Calculated properties

hydrogen-covered Si(001)-(2×1) surface, apart from the reaction site, with one carbon atom in the nearest equivalent top-layer site that has no bond to the reaction site, reaction Si2H6(g) → SiH3* + SiH3* (dissociative adsorption) at the two atoms of one dimer (bare Si and bare Si), 2.36 nm² surface cell by HSE06-D3(BJ)//r2SCAN+rVV10 with a ωB97M-V cluster correction (remark: r2SCAN+rVV10 missed its lab check on barriers) -> barrier height referenced to the adsorbed state 0.43 eV, apparent barrier referenced to separated reactants -0.10 eV, reverse activation energy 2.64 eV, effective energy barrier (largest climb from any state to any later state on the path) 0.43 eV
gas-phase reaction MoO2Br2 + Si(OH)(NH2)3 → MoO(OSi(NH2)3)(OH)Br2, second reactant: a molecular model of a silanol on nitride; surface modeled: silicon nitride by transition-state theory with Eckart tunneling on PBE0-D3(BJ)//ωB97X-D3(BJ) (remark: not checked against measurements; another of the model's groups binds in the highest saddle, which may lie too low; part of the path wasn't followed, so the barrier may be higher) -> log₁₀ of the second-order rate constant (cm³ molecule⁻¹ s⁻¹) in the infinite-pressure limit at 100 °C -18.4, log₁₀ of the second-order rate constant (cm³ molecule⁻¹ s⁻¹) in the infinite-pressure limit at 200 °C -18.2, log₁₀ of the second-order rate constant (cm³ molecule⁻¹ s⁻¹) in the infinite-pressure limit at 300 °C -18.0, log₁₀ of the second-order rate constant (cm³ molecule⁻¹ s⁻¹) in the infinite-pressure limit at 400 °C -17.8